{"compound": "clean W(110) vs. a-Si3N4, σ(NH2) = 4.3 nm⁻², σ(NH) = 4.3 nm⁻²", "system": "initial uptake of HfCl4 after the inhibitor iodoethane (100 Pa; a full layer wherever it stays), precursor at 10 Pa", "method": "transition-state theory on r2SCAN+rVV10 (no better than guessing on published processes)", "remark": "this method missed its lab check on sticking probabilities; first steps on ideal surfaces, not a film's selectivity; one patch of a glass that a learned potential made; the limits are for a further step that takes 1 s or no time; the slab has a lower form; this approach missed its lab check on selectivity; uptake on Si3N4 may be too high; uptake on W(110) is rough", "lower limit of log10 of the uptake rate on W(110) over that on Si3N4 (150 °C)": -17.5, "lower limit of log10 of the uptake rate on W(110) over that on Si3N4 (250 °C)": -17.6, "lower limit of log10 of the uptake rate on W(110) over that on Si3N4 (350 °C)": -17.6, "upper limit of log10 of the uptake rate on W(110) over that on Si3N4 (150 °C)": -4.5, "upper limit of log10 of the uptake rate on W(110) over that on Si3N4 (250 °C)": -4.5, "upper limit of log10 of the uptake rate on W(110) over that on Si3N4 (350 °C)": -4.5}